Simulation summary

orthorhombic HfAl₅ (Cmmm, no. 65) was studied in PET-MAD-S 1.6 (machine-learned potential), where its heat of formation equals -0.24 eV per atom.
Zr6CO2 (P-31m) was studied in MACE-MPA-0 (machine-learned potential), where its atomic volume equals 16.5 Å3/atom.
Within r2SCAN, rhombohedral AgBiO₂ (R3̄m, no. 166) is found to have a ρ of 7.883 g/cm^3, an average nearest-neighbour interatomic distance of 2.142 Å, an a of 3.651 Å, a lattice parameter c of 19.09 Å and a minimum distance from Bi to any other atom of 2.389 Å.
NaGaTe2 (I-42d) was studied in PBEsol, where its maximum phonon frequency at Γ (simulation cell) equals 212.9 cm-1.
cubic MgTiPdIn (F4̄3m, no. 216) was studied in PET-MAD-S 1.6 (machine-learned potential), where its atomic volume equals 17.6 Å3/atom.
trigonal VPtTe₄ (P3̄m1, no. 164) was studied in LDA (VWN), where its electronic density of states near the Fermi level (within about 0.2 eV) equals 0.636 states/eV per atom, its spin polarisation in the vicinity of the Fermi level equals 68.23 % and its maximum site-projected spin moment equals 1.638 μ_B.
ZrIrAuIn (F-43m) was studied in optB88-vdW, where its electronic density of states near the Fermi level (within about 0.2 eV) equals 0.651 states/eV per atom and its mean Fermi velocity ⟨vF⟩ equals 4.635 10⁵ m/s.
Within optB88-vdW, orthorhombic GaBNAs (Amm2, no. 38) (on the lattice of AlBNAs) is found to have a calculated minimum direct band gap of 1.435 eV.